According to HSE06@PBE, the (110) surface of SnSeS (Imma) (5.4 Å film) has a conduction band minimum below the vacuum level of 4.6 eV.

At the PBE level, C2 Si2 Sn1 Ta1 (11-20) (P3m1) (4.7 Å film) shows a density of electronic states g(E) within roughly 0.2 eV on either side of the Fermi level of 0.479 states/eV per atom.

According to PBEsol, Cd1 Mg1 S1 Se1 (11-20) (P3m1) (8.3 Å film) has a ⟨d_NN⟩ of 2.458 Å, a distance between the top and bottom atomic planes of the slab of 6.729 Å and a smallest interatomic separation of 2.372 Å.

According to Stillinger-Weber (force field), the (100) surface of Zn3S2Se (Imm2) (7.7 Å film) has a specific surface energy of 1.1 J/m^2.

At the r²SCAN level, O6 Si2 Sn1 Zn1 (C2/c) shows a smallest interatomic separation of 1.612 Å.

According to PBE, As1 In3 N1 Sb1 (P1) has an atomic volume of 26 Å³ per atom.

According to PBE+D3(BJ), Ga3 Se1 Te2 (C2/m) has an atomic volume of 28 Å³ per atom.

As measured, Fe (α, Im-3m) has a vacancy formation energy of 1.6 eV (ferromagnetic). According to PET-OMat-S (machine-learned potential), a neutral vacancy (VFe) in iron (Fe) (I4/mmm) (32-atom cell, from the pure elements) (remark: doubtful) has a formation energy of 1.9 eV.

At the LDA level, C1 Ge1 Si2 (I-42d) shows an atomic volume of 14 Å³ per atom.

According to PBE, a neutral Si-site vacancy (VSi) (site 5 of 5) in ordered Ge0.375Si0.625 (Pmm2) (32-atom cell) has a calculated energy gap between occupied and unoccupied states of 0.000 eV.

In experiments on Y2O3 (Ia-3), the electron affinity is 1.84 eV. At the PBE level, a (0001)-oriented surface of yttrium oxide (Y2O3) (R-3c) (5.1 Å film) shows a conduction band minimum below the vacuum level of 1.3 eV.

According to LDA, a (110)-oriented film of magnesium silicon nitride (MgSiN2) (about 10 Å thick (on the ordered crystal's own axes), with Hg for the outermost Mg) has an IP of 5.5 eV.

At the MACE-MPA-0 (machine-learned potential) level, C1 O1 Ti2 (R-3m) (remark: without LO-TO splitting) shows a highest Γ-point phonon frequency of 556 1/cm.

According to PBEsol, the (010) surface of NaLi2Sc3N3Cl3 (Cm) (15.0 Å film) has a ⟨d_NN⟩ of 2.186 Å, a distance between the top and bottom atomic planes of the slab of 15.97 Å and a smallest interatomic separation of 1.863 Å.

According to PBE, In4SbAs3 (P-43m) (remark: doubtful: the k-mesh, or the interpolation on it, may be too coarse) has a polycrystalline shear modulus in the Voigt-Reuss-Hill approximation of 17.10 GPa, a Young's modulus (Voigt–Reuss–Hill average) of 45.56 GPa, a Poisson's ratio (Voigt–Reuss–Hill average) of 0.332, an empirically predicted hardness H_V of 2.582 GPa, an aggregate compressional wave velocity V_P of 3.569 km s⁻¹ and a polycrystalline shear wave velocity of 1.789 km s⁻¹.

According to PBEsol, SnHf2SiO8 (Pm) has a m_e* of 0.43 m_0.